Computed values

Fe3CuAl4 [P4/mmm, no. 123] by r²SCAN → volume-normalised absorption cross-section of a small spherical particle in water over 400–700 nm 17 μm²/μm³, volume-normalised absorption cross-section of a small spherical particle in water over 700–1350 nm 5.6 μm²/μm³
MgNi2Si2 [I4/mmm, no. 139] by r²SCAN → volume-normalised absorption cross-section of a small spherical particle in water over 400–700 nm 25 μm²/μm³, volume-normalised absorption cross-section of a small spherical particle in water over 700–1350 nm 3.9 μm²/μm³
MgMnGa2 [P4/mmm, no. 123] by r²SCAN → volume-normalised absorption cross-section of a small spherical particle in water over 400–700 nm 11 μm²/μm³, volume-normalised absorption cross-section of a small spherical particle in water over 700–1350 nm 3.8 μm²/μm³
Zr6Pd5Au [C2/m, no. 12] by r²SCAN → volume-normalised absorption cross-section of a small spherical particle in water over 400–700 nm 23 μm²/μm³, volume-normalised absorption cross-section of a small spherical particle in water over 700–1350 nm 4.7 μm²/μm³